Relaxed structures from a DFT study of interstitial H near the interface of Si3N4 on GaN(1-100)

They can include metastable forms and reference structures, such as a clean host or a free molecule. Learned potentials proposed many of the starting structures, and made any amorphous part.

A periodic cell (Ga80H19N150Si50, net moment 1 μB), relaxed in r2SCAN:
299
Lattice="12.7344 0 0 0 10.3688 0 -0.7444 -0.0573 24.4299" pbc="T T T"
Ga 4.679 2.424 0.464
Ga 10.94 2.443 0.537
Ga 7.784 2.586 0.46
N 4.549 4.465 0.52
N 1.416 9.609 0.603
Ga 1.459 2.537 0.684
N 10.827 4.459 0.745
N 1.286 4.581 0.683
N 7.688 4.602 0.7
N 10.835 9.689 0.689
Ga 1.273 7.696 0.935
Ga 10.827 7.727 0.941
N 4.734 9.685 0.854
Ga 4.556 7.746 0.973
Ga 7.712 7.712 0.974
N 7.765 9.652 0.974
N 9.336 1.947 1.537
Ga 12.53 10.337 1.534
N 3.093 1.93 1.603
N 12.539 1.92 1.557
N 6.249 1.985 1.574
Ga 2.943 5.129 1.588
Ga 9.351 0.012 1.748
Ga 6.101 5.12 1.698
Ga 12.441 5.138 1.702
Ga 3.026 10.344 1.657
Ga 6.221 0.053 1.807
Ga 9.276 5.132 1.75
N 2.907 7.084 1.758
N 6.108 7.057 1.846
N 12.414 7.101 1.841
N 9.278 7.072 1.881
Ga 12.518 2.537 3.447
N 2.966 4.509 3.442
N 12.523 9.712 3.42
Ga 3.019 2.556 3.459
Ga 6.178 2.565 3.464
Ga 9.336 2.55 3.453
N 6.124 4.502 3.513
N 9.302 4.489 3.55
N 12.488 4.489 3.513
N 2.974 9.691 3.476
Ga 2.933 7.731 3.586
Ga 6.129 7.745 3.636
Ga 12.475 7.756 3.626
N 6.165 9.706 3.589
N 9.352 9.708 3.554
Ga 9.308 7.747 3.657
N 1.396 1.926 4.371
N 4.59 1.925 4.413
N 7.758 1.926 4.412
N 10.933 1.92 4.394
Ga 1.367 5.134 4.413
Ga 4.531 5.148 4.438
Ga 1.372 10.344 4.388
Ga 10.96 10.342 4.43
Ga 7.714 5.146 4.471
Ga 10.907 5.136 4.468
N 1.347 7.091 4.483
N 4.521 7.1 4.497
N 7.711 7.096 4.533
N 10.9 7.09 4.532
Ga 4.55 10.345 4.451
Ga 7.761 10.349 4.479
Ga 1.384 2.553 6.242
N 1.373 9.694 6.231
Ga 10.932 2.547 6.264
Ga 4.571 2.564 6.267
Ga 7.747 2.56 6.274
N 1.378 4.505 6.259
N 4.549 4.515 6.275
N 7.72 4.506 6.296
N 10.909 4.496 6.299
Ga 1.359 7.736 6.308
Ga 4.538 7.747 6.324
Ga 7.719 7.743 6.349
Ga 10.905 7.733 6.347
N 4.543 9.701 6.274
N 7.75 9.696 6.289
N 10.949 9.69 6.265
N -0.2 1.911 7.19
N 2.972 1.927 7.188
N 6.155 1.934 7.213
N 9.343 1.916 7.198
Ga -0.217 5.128 7.198
Ga 2.962 5.148 7.207
Ga 9.31 5.135 7.228
Ga 6.134 5.153 7.225
N 2.947 7.101 7.224
N 6.124 7.106 7.247
N 9.305 7.087 7.249
N 12.507 7.083 7.221
Ga -0.196 10.327 7.19
Ga 2.947 10.342 7.18
Ga 6.146 10.35 7.169
Ga 9.352 10.332 7.177
Ga -0.193 2.529 9.048
Ga 2.981 2.578 9.034
N -0.212 4.479 9.036
Ga -0.245 7.719 9.042
Ga 2.949 7.751 9.044
N -0.184 9.674 9.029
N 2.958 9.705 9.014
N 6.149 9.718 8.981
N 9.342 9.674 8.988
Ga 9.343 2.547 9.05
Ga 6.161 2.587 9.066
N 2.982 4.526 9.056
N 6.142 4.529 9.065
N 9.29 4.494 9.069
Ga 9.283 7.721 9.078
Ga 6.13 7.764 9.074
Ga 4.564 0.03 9.869
Ga 7.754 -0.021 9.872
Ga 10.909 5.089 9.946
N 10.889 7.041 9.941
N 1.349 7.086 9.945
Ga 10.934 10.285 9.907
N 1.417 1.903 9.993
N 7.759 1.94 10.002
N 10.946 1.87 9.971
N 4.553 1.987 10.012
Ga 1.375 5.127 9.958
Ga 4.573 5.171 10.013
Ga 7.707 5.151 10.041
N 4.531 7.122 9.983
N 7.691 7.101 10.041
Ga 1.395 10.319 9.991
N 7.756 9.683 11.644
N 4.613 9.777 11.646
Ga 1.293 7.734 11.742
N 10.945 9.584 11.693
Ga 1.458 2.523 11.829
Ga 10.972 2.455 11.82
N 10.899 4.398 11.755
N 1.404 4.468 11.787
Ga 10.831 7.643 11.756
Ga 4.486 7.82 11.774
Ga 7.797 2.597 11.855
Ga 4.564 2.673 11.866
N 7.656 4.55 11.91
N 4.606 4.621 11.888
Ga 7.648 7.759 11.89
N 1.431 9.689 11.859
Ga 6.224 0.054 12.541
N -0.304 6.963 12.637
Ga 9.357 10.146 12.617
N 6.172 1.973 12.652
Ga -0.237 4.961 12.702
N 2.851 7.106 12.706
Ga -0.232 10.245 12.745
N 9.382 1.734 12.793
N -0.096 1.848 12.752
Ga 9.332 4.962 12.781
Ga 2.939 5.17 12.759
N 9.269 6.945 12.771
Ga 3.135 10.336 12.762
N 5.996 7.375 12.942
N 3.033 1.928 12.983
Ga 6.12 5.301 13.034
H 6.164 2.151 13.659
H 11.973 9.892 14.139
Si 2.668 7.991 14.22
N 3.839 9.177 14.156
N 8.969 9.21 14.218
N -0.307 4.039 14.348
Si -0.3 7.425 14.298
Si 5.453 8.562 14.348
N 9.301 3.888 14.372
N 3.156 4.352 14.419
Si 9.283 7.553 14.44
N 6.368 9.979 14.374
Si 9.582 2.196 14.504
Si -0.108 2.378 14.453
Si 2.909 2.661 14.637
N 1.056 8.454 14.625
N 6.017 5.002 15.001
N 10.883 7.521 14.971
N 11.166 1.781 15.133
Si 7.873 10.051 15.185
N 1.402 2.141 15.397
N 0.283 6.287 15.422
H 11.167 0.848 15.529
Si 4.47 4.423 15.516
N 8.431 6.332 15.498
N 8.578 1.241 15.628
N 2.878 7.143 15.679
N 4.273 2.654 15.798
Si -0.358 4.82 15.841
N 5.581 7.582 15.755
Si 9.184 4.691 15.851
Si 6.771 6.313 16.021
H 10.937 7.283 15.954
Si 1.277 7.437 16.085
H 7.336 3.521 16.438
N 10.782 4.855 16.514
N 7.684 9.061 16.555
Si 4.199 7.105 16.666
H 6.711 8.797 16.68
N 2.238 0.101 16.892
N 8.252 3.574 16.885
N 4.25 5.369 16.993
Si 1.621 1.755 17.13
H 1.601 4.838 17.085
N 0.653 4.498 17.225
Si 8.655 1.897 17.288
Si 4.429 2.236 17.453
N 0.813 8.008 17.575
H 9.911 9.774 17.576
Si 1.048 9.71 17.835
N 6.612 6.264 17.896
Si 8.536 9.476 17.949
N 12.059 9.942 17.941
N 4.798 0.587 17.992
N 2.858 2.501 18.142
Si 10.867 5.343 18.119
N 3.839 8.078 18.069
Si 3.447 9.841 18.077
N 5.623 3.285 18.229
Si 5.384 5.082 18.233
N 7.749 0.683 18.308
N 0.246 1.994 18.274
N 10.109 2.121 18.27
N 10.917 7.037 18.311
Si 12.093 8.209 18.46
Si 11.502 1.049 18.697
Si 0.376 3.701 18.714
Si 6.214 0.28 19.004
N 9.339 5.136 18.975
N 8.472 8.078 18.959
H 2.21 6.303 19.107
N 11.585 4.226 19.236
N 2.111 9.839 19.236
Si 6.871 7.512 19.262
Si 9.969 3.522 19.406
Si 9.545 6.841 19.39
Si 3.467 6.986 19.386
N 6.033 9.011 19.409
N 4.754 5.833 19.691
Si 5.801 2.771 19.897
Si 2.767 2.881 19.86
N 1.583 4.171 19.894
H 7.514 4.353 19.884
N -0.137 8.37 20.082
H 5.626 9.01 20.34
N 11.035 0.448 20.35
N 6.004 1.169 20.49
N 4.321 3.267 20.504
Si 1.429 9.008 20.521
N 6.96 3.844 20.578
N 9.456 2.835 20.926
N 2.963 7.952 20.862
N 2.146 1.828 21.041
H 12.068 3.365 20.954
N 9.973 6.891 21.011
N 6.867 7.222 20.993
H 3.651 8.7 20.993
Si 4.782 4.795 21.117
H 10.666 6.167 21.231
Si 11.841 9.505 21.174
H 7.039 6.267 21.274
Si 1.75 4.995 21.437
H 2.88 1.321 21.527
Si 10.62 1.708 21.55
N -0.628 2.527 21.523
N 0.663 9.814 21.817
Si 8.027 3.234 21.874
N 3.349 5.245 21.861
Si 0.954 2.348 22.158
Si 5.88 1.012 22.283
N 1.162 6.443 22.285
Si 9.77 7.823 22.394
H 11.553 3.926 22.462
Si 6.936 8.254 22.45
N 10.97 9.048 22.54
N 1.195 3.962 22.64
Si 2.589 7.456 22.588
N 8.502 9.033 22.636
N 5.708 9.566 22.621
N 5.571 4.851 22.685
N 8.439 4.608 22.848
N 11.438 4.873 22.835
N 7.112 2.099 22.889
N 2.672 9.198 23.093
N 10.14 1.317 23.181
N 4.421 1.251 23.287
Si 0.311 5.233 23.42
Si 4.064 5.288 23.436
Si 9.825 10.023 23.392
Si 1.195 10.108 23.397
Si 6.986 5.327 23.532
Si 4.181 9.926 23.547
N 1.022 1.417 23.567
Si 9.942 5.159 23.584
N 9.877 6.821 23.738
N 3.731 6.922 23.71
N 6.882 7.026 23.651
H 0.035 6.775 24.094
H 6.983 9.867 24.423

A periodic cell (Ga80H19N150Si50, charge -1), relaxed in r2SCAN:
299
Lattice="12.7344 0 0 0 10.3688 0 -0.7444 -0.0573 24.4299" pbc="T T T"
Ga 10.955 2.439 0.527
Ga 4.719 2.46 0.491
Ga 7.808 2.599 0.46
N 4.551 4.483 0.539
N 1.494 9.571 0.564
Ga 1.456 2.523 0.672
N 10.816 4.46 0.743
N 1.284 4.561 0.674
N 7.682 4.622 0.68
N 10.859 9.689 0.671
N 4.759 9.696 0.831
Ga 1.298 7.666 0.892
Ga 10.845 7.726 0.927
Ga 4.533 7.761 0.921
Ga 7.718 7.73 0.968
N 7.786 9.664 0.978
N 9.353 1.951 1.529
Ga 12.566 10.322 1.513
N 3.108 1.936 1.571
N 12.549 1.906 1.552
N 6.276 1.996 1.59
Ga 2.934 5.13 1.599
Ga 3.048 10.351 1.648
Ga 9.379 0.017 1.742
Ga 6.114 5.143 1.709
Ga 9.277 5.14 1.747
Ga 12.439 5.135 1.696
Ga 6.245 0.061 1.823
N 2.918 7.08 1.754
N 6.092 7.078 1.809
N 12.435 7.098 1.819
N 9.286 7.08 1.863
Ga 12.529 2.53 3.441
Ga 3.026 2.552 3.447
Ga 9.349 2.55 3.449
N 2.97 4.504 3.44
N 12.543 9.704 3.402
Ga 6.194 2.572 3.474
N 6.133 4.511 3.511
N 9.306 4.491 3.542
N 12.495 4.483 3.504
N 2.993 9.691 3.463
N 9.369 9.709 3.547
Ga 2.942 7.731 3.577
Ga 6.129 7.748 3.617
Ga 9.319 7.75 3.645
Ga 12.49 7.751 3.609
N 6.177 9.707 3.589
N 1.409 1.921 4.363
N 4.598 1.927 4.404
N 7.773 1.927 4.413
N 10.945 1.918 4.389
Ga 1.371 5.13 4.411
Ga 4.535 5.149 4.436
Ga 1.386 10.34 4.377
Ga 4.561 10.347 4.449
Ga 10.979 10.339 4.42
Ga 10.915 5.133 4.46
Ga 7.723 5.15 4.471
N 1.357 7.087 4.474
N 4.529 7.1 4.488
N 7.716 7.1 4.513
N 10.912 7.088 4.515
Ga 7.778 10.35 4.476
Ga 1.394 2.549 6.235
N 1.384 9.691 6.222
Ga 10.943 2.545 6.258
Ga 4.577 2.564 6.263
Ga 7.759 2.56 6.274
N 1.385 4.501 6.255
N 4.557 4.514 6.271
N 7.728 4.507 6.293
N 10.916 4.494 6.292
Ga 1.367 7.734 6.299
Ga 4.546 7.746 6.316
Ga 7.727 7.743 6.335
Ga 10.915 7.731 6.333
N 4.553 9.7 6.27
N 7.761 9.695 6.284
N 10.961 9.687 6.256
N -0.19 1.907 7.186
N 2.981 1.925 7.185
N 6.164 1.933 7.208
N 9.354 1.914 7.195
Ga -0.21 5.125 7.192
Ga 2.968 5.147 7.202
Ga 9.319 5.134 7.222
Ga 6.141 5.153 7.22
N -0.22 7.08 7.213
N 2.956 7.099 7.216
N 6.133 7.105 7.239
N 9.314 7.086 7.236
Ga -0.186 10.324 7.182
Ga 2.956 10.341 7.174
Ga 6.156 10.35 7.163
Ga 9.364 10.33 7.169
Ga -0.185 2.526 9.042
Ga 9.351 2.545 9.045
Ga 2.989 2.576 9.028
N -0.206 4.477 9.032
Ga -0.238 7.717 9.032
Ga 2.956 7.75 9.035
N -0.175 9.671 9.023
N 2.965 9.703 9.01
N 6.157 9.717 8.976
N 9.351 9.672 8.982
Ga 6.168 2.585 9.06
N 2.99 4.524 9.052
N 6.149 4.529 9.062
N 9.297 4.493 9.063
Ga 9.29 7.719 9.065
Ga 6.138 7.763 9.065
Ga 4.571 0.03 9.861
Ga 7.762 -0.022 9.864
Ga 10.915 5.088 9.937
N 10.894 7.039 9.933
N 1.356 7.083 9.938
Ga 10.942 10.283 9.9
N 1.425 1.901 9.991
N 7.767 1.939 9.997
N 10.954 1.867 9.968
N 4.561 1.987 10.009
Ga 1.383 5.125 9.951
Ga 4.58 5.17 10.007
Ga 7.714 5.151 10.033
N 4.539 7.121 9.977
N 7.699 7.1 10.034
Ga 1.402 10.318 9.984
N 7.762 9.682 11.638
N 4.618 9.778 11.641
N 10.903 4.396 11.749
Ga 10.834 7.642 11.746
Ga 1.298 7.734 11.731
N 10.951 9.582 11.688
Ga 1.467 2.522 11.823
Ga 10.978 2.453 11.812
Ga 7.803 2.597 11.847
N 1.411 4.467 11.783
Ga 4.492 7.82 11.765
Ga 4.57 2.674 11.86
N 7.661 4.55 11.904
N 4.613 4.622 11.886
Ga 7.651 7.758 11.88
N 1.437 9.688 11.855
Ga 6.23 0.056 12.531
N 6.179 1.975 12.647
N -0.301 6.961 12.627
Ga 9.362 10.144 12.61
N -0.089 1.846 12.745
Ga -0.233 4.96 12.688
N 2.856 7.106 12.7
Ga -0.226 10.243 12.737
N 9.388 1.73 12.791
Ga 9.336 4.96 12.771
Ga 2.946 5.17 12.753
N 9.272 6.944 12.767
Ga 3.14 10.337 12.756
N 6 7.379 12.937
N 3.042 1.928 12.985
Ga 6.127 5.303 13.029
H 6.172 2.153 13.654
H 11.981 9.899 14.135
Si 2.671 7.992 14.212
N 3.842 9.178 14.152
N 8.973 9.21 14.214
N -0.312 4.036 14.333
Si -0.298 7.423 14.286
Si 5.457 8.564 14.339
Si -0.105 2.377 14.442
N 9.295 3.884 14.365
N 3.164 4.354 14.417
Si 9.284 7.552 14.433
N 6.371 9.983 14.366
Si 9.585 2.195 14.498
Si 2.917 2.664 14.634
N 1.057 8.451 14.615
N 6.026 5.003 14.998
N 10.886 7.52 14.962
N 11.17 1.783 15.13
Si 7.874 10.051 15.177
N 1.405 2.145 15.387
N 0.285 6.282 15.407
H 11.172 0.851 15.528
Si 4.477 4.431 15.515
N 8.43 6.333 15.498
N 8.58 1.24 15.625
N 2.877 7.142 15.671
N 5.584 7.586 15.745
N 4.277 2.661 15.806
Si 9.175 4.69 15.839
Si -0.363 4.818 15.822
H 10.94 7.293 15.947
Si 6.768 6.317 16.023
Si 1.276 7.434 16.073
H 7.327 3.523 16.434
N 10.777 4.852 16.495
N 7.681 9.064 16.547
Si 4.199 7.125 16.66
H 6.706 8.813 16.68
N 2.231 0.103 16.884
N 8.244 3.574 16.881
N 4.26 5.385 16.98
Si 1.617 1.746 17.114
H 1.599 4.826 17.064
N 0.653 4.482 17.197
Si 8.649 1.896 17.283
Si 4.426 2.245 17.461
N 0.793 8.007 17.554
H 9.901 9.784 17.569
Si 1.037 9.707 17.826
N 6.609 6.276 17.904
Si 8.527 9.483 17.941
N 12.043 9.941 17.908
N 4.785 0.605 18.021
N 3.847 8.113 18.05
N 2.848 2.496 18.137
Si 10.852 5.354 18.095
Si 3.428 9.851 18.087
Si 5.368 5.11 18.239
N 7.741 0.685 18.308
N 0.233 1.982 18.25
N 10.104 2.119 18.264
N 5.598 3.308 18.251
N 10.887 7.047 18.27
Si 12.069 8.213 18.432
Si 11.495 1.035 18.684
Si 0.352 3.68 18.672
H 2.304 6.205 18.821
Si 6.21 0.301 19.023
N 9.331 5.142 18.958
N 8.462 8.097 18.962
N 11.58 4.238 19.206
N 2.076 9.824 19.225
Si 3.402 7.013 19.345
Si 6.861 7.533 19.272
Si 9.969 3.53 19.387
Si 9.534 6.85 19.373
N 6.041 9.031 19.416
N 4.726 5.876 19.687
Si 2.76 2.849 19.851
Si 5.778 2.815 19.919
N 1.555 4.116 19.865
H 7.493 4.386 19.868
N -0.174 8.349 20.049
H 5.339 8.955 20.148
N 11.04 0.426 20.336
N 6.003 1.217 20.496
N 4.287 3.32 20.534
Si 1.44 8.887 20.483
N 6.953 3.883 20.578
N 2.8 7.821 20.776
N 9.467 2.852 20.91
H 12.065 3.378 20.928
N 9.973 6.883 20.992
N 6.864 7.235 20.997
N 2.186 1.792 21.062
Si 4.752 4.864 21.101
H 10.663 6.154 21.198
Si 11.867 9.484 21.159
H 7.11 6.295 21.277
N -0.616 2.504 21.434
Si 1.654 4.873 21.395
Si 10.621 1.696 21.518
H 2.972 1.458 21.618
N 3.271 5.327 21.849
N 0.702 9.719 21.806
Si 8.049 3.276 21.854
H 2.905 9.75 21.979
Si 0.929 2.282 22.133
N 1.021 6.3 22.196
Si 5.965 1.069 22.286
Si 2.624 6.991 22.271
Si 9.797 7.818 22.379
Si 6.955 8.291 22.435
H 11.505 3.834 22.473
N 10.994 9.041 22.529
N 8.534 9.027 22.621
N 1.215 3.869 22.655
N 5.523 4.902 22.676
N 5.801 9.649 22.662
N 8.427 4.657 22.824
N 11.414 4.784 22.839
N 7.188 2.145 22.877
N 2.828 9.527 22.964
N 10.16 1.312 23.151
N 4.551 1.368 23.319
Si 0.287 5.148 23.408
Si 9.853 10.02 23.374
Si 1.208 10.113 23.375
Si 4.051 5.301 23.484
Si 6.972 5.359 23.519
N 0.896 1.389 23.55
Si 9.934 5.152 23.582
N 6.866 7.057 23.638
Si 4.321 10.055 23.585
N 9.915 6.815 23.721
N 3.595 6.936 23.663
H 0.085 6.738 24.054
H 6.996 9.88 24.427

A periodic cell (Ga80H19N150Si50, charge -1), relaxed in r2SCAN:
299
Lattice="12.7344 0 0 0 10.3688 0 -0.7444 -0.0573 24.4299" pbc="T T T"
Ga 10.957 2.435 0.525
Ga 4.727 2.459 0.493
Ga 7.809 2.597 0.462
N 4.562 4.485 0.542
N 1.503 9.567 0.557
Ga 1.462 2.512 0.662
N 1.304 4.548 0.656
N 10.828 4.457 0.738
N 7.694 4.621 0.683
N 10.863 9.683 0.671
N 4.76 9.688 0.833
Ga 1.308 7.66 0.884
Ga 10.854 7.721 0.926
Ga 4.543 7.759 0.936
Ga 7.726 7.73 0.971
N 7.789 9.665 0.978
N 9.357 1.949 1.53
N 12.554 1.901 1.548
Ga 12.572 10.317 1.509
N 3.112 1.931 1.566
N 6.282 1.998 1.602
Ga 2.945 5.126 1.597
Ga 3.053 10.346 1.645
Ga 9.383 0.015 1.742
Ga 6.126 5.14 1.712
Ga 9.289 5.137 1.745
Ga 12.454 5.129 1.685
Ga 6.247 0.062 1.821
N 2.925 7.074 1.757
N 6.104 7.075 1.815
N 12.445 7.092 1.816
N 9.296 7.077 1.863
Ga 3.031 2.548 3.443
Ga 9.355 2.548 3.449
Ga 12.536 2.527 3.436
N 2.977 4.5 3.437
N 12.549 9.7 3.398
Ga 6.2 2.571 3.479
N 6.141 4.51 3.515
N 9.314 4.489 3.541
N 12.505 4.48 3.495
N 2.998 9.689 3.461
N 9.374 9.707 3.546
Ga 2.947 7.728 3.578
Ga 6.136 7.747 3.621
Ga 9.327 7.748 3.645
Ga 12.498 7.746 3.605
N 6.182 9.705 3.588
N 1.414 1.918 4.36
N 4.602 1.925 4.404
N 7.78 1.925 4.416
N 10.952 1.915 4.386
Ga 1.378 5.126 4.408
Ga 4.541 5.147 4.435
Ga 1.391 10.337 4.375
Ga 4.565 10.345 4.447
Ga 10.985 10.337 4.417
Ga 7.732 5.149 4.471
Ga 10.924 5.13 4.456
N 1.363 7.083 4.474
N 4.535 7.098 4.488
N 7.724 7.098 4.515
N 10.92 7.085 4.514
Ga 7.783 10.348 4.475
Ga 1.399 2.546 6.232
N 1.389 9.688 6.22
Ga 10.949 2.542 6.256
Ga 4.581 2.562 6.262
Ga 7.764 2.558 6.274
N 1.39 4.498 6.253
N 4.561 4.511 6.271
N 7.734 4.505 6.293
N 10.923 4.492 6.288
Ga 1.372 7.731 6.298
Ga 4.551 7.744 6.316
Ga 7.733 7.741 6.336
Ga 10.921 7.729 6.331
N 4.557 9.698 6.269
N 7.765 9.693 6.284
N 10.966 9.685 6.254
N -0.185 1.905 7.184
N 2.985 1.923 7.184
N 6.168 1.932 7.207
N 9.36 1.912 7.194
Ga -0.205 5.123 7.19
Ga 2.973 5.144 7.2
Ga 9.326 5.133 7.219
Ga 6.146 5.151 7.218
N -0.215 7.078 7.212
N 2.96 7.097 7.216
N 6.138 7.104 7.238
N 9.32 7.085 7.235
Ga -0.181 10.322 7.18
Ga 2.96 10.339 7.172
Ga 6.161 10.348 7.162
Ga 9.37 10.329 7.167
Ga -0.181 2.524 9.04
Ga 9.356 2.544 9.043
Ga 2.992 2.575 9.027
N -0.202 4.475 9.031
Ga -0.234 7.716 9.031
Ga 2.96 7.748 9.034
N -0.172 9.67 9.022
N 2.968 9.702 9.009
N 6.16 9.715 8.975
N 9.355 9.67 8.981
Ga 6.172 2.584 9.059
N 2.994 4.523 9.051
N 6.152 4.527 9.061
N 9.301 4.491 9.062
Ga 9.295 7.718 9.064
Ga 6.141 7.762 9.064
Ga 4.574 0.028 9.861
Ga 7.766 -0.024 9.862
Ga 1.386 5.124 9.95
Ga 10.919 5.086 9.935
N 10.899 7.038 9.933
N 1.36 7.082 9.939
Ga 10.946 10.282 9.898
N 1.429 1.9 9.991
N 7.771 1.937 9.995
N 10.958 1.866 9.967
N 4.564 1.985 10.009
Ga 7.717 5.149 10.031
Ga 4.583 5.169 10.006
N 4.542 7.12 9.976
N 7.702 7.099 10.033
Ga 1.405 10.316 9.983
N 7.764 9.681 11.636
N 4.62 9.777 11.641
N 10.905 4.395 11.748
Ga 10.837 7.641 11.744
Ga 1.301 7.733 11.731
N 10.953 9.581 11.687
Ga 1.47 2.521 11.822
Ga 10.98 2.452 11.81
Ga 7.806 2.596 11.844
N 1.413 4.467 11.783
Ga 4.493 7.819 11.764
Ga 4.572 2.673 11.858
N 7.663 4.549 11.903
N 4.616 4.622 11.886
Ga 7.653 7.758 11.878
N 1.439 9.687 11.855
Ga 6.232 0.056 12.528
N 6.181 1.974 12.645
N -0.299 6.962 12.628
Ga 9.364 10.143 12.608
N -0.086 1.846 12.745
Ga -0.231 4.961 12.686
N 2.857 7.105 12.702
Ga -0.225 10.243 12.735
N 9.391 1.729 12.79
Ga 9.338 4.959 12.769
Ga 2.948 5.169 12.752
N 9.274 6.943 12.766
Ga 3.142 10.336 12.755
N 6.001 7.379 12.937
N 3.044 1.927 12.986
Ga 6.129 5.303 13.027
H 6.175 2.152 13.652
H 11.982 9.897 14.133
Si 2.671 7.992 14.214
N 3.841 9.179 14.155
N 8.973 9.21 14.213
N -0.31 4.037 14.332
Si -0.299 7.425 14.287
Si 5.458 8.564 14.337
Si -0.104 2.377 14.44
N 9.296 3.883 14.363
N 3.166 4.354 14.417
Si 9.284 7.552 14.431
N 6.371 9.983 14.365
Si 9.586 2.194 14.496
Si 2.92 2.663 14.634
N 1.057 8.453 14.619
N 6.027 5.003 14.998
N 10.885 7.521 14.962
N 11.171 1.783 15.129
Si 7.874 10.051 15.174
N 1.407 2.143 15.387
N 0.281 6.285 15.411
H 11.173 0.849 15.523
Si 4.48 4.431 15.514
N 8.43 6.334 15.497
N 8.579 1.24 15.624
N 2.876 7.142 15.674
N 5.584 7.586 15.744
N 4.28 2.661 15.807
Si 9.173 4.69 15.838
Si -0.366 4.819 15.82
H 10.938 7.29 15.946
Si 6.769 6.317 16.023
Si 1.274 7.435 16.075
H 7.323 3.522 16.423
N 10.774 4.848 16.495
N 7.68 9.064 16.546
Si 4.201 7.127 16.658
H 6.704 8.813 16.678
N 2.227 0.107 16.901
N 8.236 3.574 16.877
N 4.264 5.386 16.98
Si 1.611 1.755 17.114
H 1.595 4.837 17.062
N 0.651 4.484 17.193
Si 8.641 1.897 17.28
Si 4.423 2.247 17.463
N 0.791 8.01 17.558
H 9.896 9.787 17.571
Si 1.028 9.708 17.827
N 6.61 6.277 17.904
Si 8.522 9.485 17.941
N 12.039 9.945 17.913
N 4.779 0.607 18.029
N 3.847 8.12 18.048
N 2.845 2.5 18.134
Si 10.849 5.352 18.094
Si 3.429 9.85 18.09
Si 5.37 5.109 18.239
N 7.736 0.686 18.308
N 0.229 1.992 18.251
N 10.099 2.123 18.259
N 5.586 3.307 18.267
N 10.88 7.046 18.263
Si 12.06 8.212 18.429
Si 11.487 1.045 18.68
Si 0.358 3.697 18.676
H 2.319 6.213 18.783
Si 6.208 0.304 19.033
N 9.327 5.141 18.955
N 8.459 8.098 18.963
N 11.578 4.236 19.209
N 2.061 9.816 19.243
Si 3.409 7.006 19.336
Si 6.858 7.534 19.276
Si 9.96 3.531 19.385
Si 9.53 6.85 19.37
N 6.038 9.032 19.424
N 4.732 5.877 19.685
Si 2.753 2.875 19.84
N 1.582 4.183 19.838
Si 5.748 2.812 19.937
H 7.46 4.385 19.871
N -0.192 8.337 20.051
H 5.348 8.96 20.167
N 11.041 0.439 20.334
H 1.845 0.882 20.447
N 5.998 1.219 20.503
Si 1.427 8.835 20.488
N 4.261 3.328 20.559
N 6.92 3.896 20.591
N 2.797 7.8 20.767
N 2.054 1.756 20.916
N 9.439 2.846 20.898
H 12.053 3.334 20.888
N 9.974 6.883 20.988
N 6.866 7.232 21
Si 4.773 4.872 21.109
H 10.666 6.156 21.192
Si 11.862 9.491 21.155
H 7.138 6.3 21.279
Si 1.681 4.898 21.38
Si 10.592 1.698 21.527
N 12.072 2.524 21.495
N 0.706 9.722 21.79
Si 8.035 3.282 21.855
N 3.294 5.351 21.855
H 2.905 9.883 21.985
Si 0.92 2.267 22.108
N 1.043 6.302 22.211
Si 5.957 1.072 22.298
Si 2.648 7.003 22.284
H 11.525 3.836 22.449
Si 9.8 7.817 22.378
Si 6.955 8.291 22.439
N 10.996 9.045 22.525
N 1.26 3.849 22.609
N 8.537 9.024 22.62
N 5.536 4.903 22.687
N 5.803 9.645 22.661
N 8.438 4.659 22.821
N 11.437 4.785 22.839
N 7.185 2.15 22.88
N 2.834 9.539 22.941
N 10.136 1.309 23.156
N 4.58 1.362 23.36
Si 0.314 5.123 23.393
Si 9.848 10.015 23.377
Si 1.215 10.115 23.368
N 0.881 1.385 23.535
Si 4.066 5.308 23.49
Si 6.986 5.361 23.525
Si 9.954 5.15 23.576
N 6.876 7.058 23.642
Si 4.323 10.055 23.588
N 9.923 6.814 23.718
N 3.617 6.948 23.673
H 0.106 6.735 24.053
H 6.996 9.879 24.427
